diniobium nitride (Nb₂N) (space group P-31m), oxygen trapped by the nitrogen vacancy, most stable of the nonequivalent N vacancy sites / PBEsol on rescaled r2SCAN geometries (remark: not checked against measurements; includes the vacancy's move to another kind of site) / common logarithm of the vacancy content per matrix atom that puts half of the O in O–vacancy complexes at 100 °C: -24.0 / common logarithm of the vacancy content per matrix atom that puts half of the O in O–vacancy complexes at 400 °C: -13.5 / common logarithm of the vacancy content per matrix atom that puts half of the O in O–vacancy complexes at 800 °C: -8.6